DFT results

| formula | space group | functional | result |
|---|---|---|---|
| SrCaTi2O6 | Cmcm | HSE06 | calculated least direct gap 3.60 eV; calculated band gap with spin-orbit coupling 3.57 eV |
| tetragonal Ca₄Ge₅O₂₄Sr₄Ti₃ | I4₁/a, no. 88 | HSE06 | calculated least direct gap 4.14 eV; calculated band gap with spin-orbit coupling 4.11 eV |
| MgB2O4 | C2/c | HSE06 | calculated least direct gap 9.00 eV |
| YRuO4 | P21/c | HSE06 | calculated least direct gap 1.93 eV; density 5.92 g/cm³; energy above competing phases 20 meV/atom |
| cubic Be₃FeH₄ | P-43m, no. 215 | PBEsol | calculated least direct gap 1.59 eV |
| orthorhombic CaO₅Si₂ | Pbam, no. 55 | r2SCAN | calculated least direct gap 6.19 eV |
| tetragonal Cd₂Hg₃Te₅ | I-4m2, no. 119 | r2SCAN+rVV10 | calculated least direct gap 0.12 eV |
| orthorhombic Fe₂O₇V₂ | Fdd2, no. 43 | r2SCAN+U | calculated least direct gap 1.32 eV |